Computed values

With PET-OMat-S (machine-learned potential), we obtain for the (100) surface of FeCo4 (C2/m) (3.6 Å film) a specific surface energy of 2.50 J m⁻².
With r²SCAN+D3(BJ), we obtain for NbIr2BiS8 (#31) a heat of formation of -0.66 eV per atom.
Calculations on a sheet of WMoS2Se2 (Cm) (5 layers) with DFT (LDA) yield an electron affinity of 4.37 eV.
Calculations on the (010) surface of Hf4NbC3N2 (Imm2) (4.5 Å film) with DFT-r2SCAN yield an electron work function of 2.58 eV.
Calculations on YInAl2O6 (R32) with DFT-PBE yield a heat of formation of -2.70 eV per atom.
With PET-MAD-S 1.6+D3(BJ) (machine-learned potential), we obtain for a (111)-oriented surface of antifluorite dilithium telluride (11.2 Å thin film) a specific surface energy of 0.39 J m⁻².
With DFT-PBEsol, we obtain for LiSbS2 (#15) a mean interatomic distance between sulfur and its 6 nearest neighbouring atoms of 2.700 Å.
Calculations on neutral H at an interstitial site in CrMo3N4 (#187) (supercell of 32 atoms) with DFT-PBEsol yield a maximum atomic displacement in the host lattice of 0.055 Å.
Calculations on a (101)-oriented surface of CuIr2 (#140) (8.8 Å thin film) with DFT-PBEsol yield an electron work function of 5.17 eV.
With optB88-vdW, we obtain for the (11-20) surface of TaNbN2 (P-6m2) (8.9 Å film) a computed electronic band gap of 0.00 eV.
With DFT (LDA), we obtain for the neutral Cu vacancy in Al3Cu (#12) (supercell of 48 atoms) a DOS near E_F (about ±0.4 eV) of 0.338 states/eV per atom.
With DFT-PBEsol, we obtain for chalcopyrite ZnSiAs2 (I-42d) (remark: doubtful) a static dielectric constant of 14.6.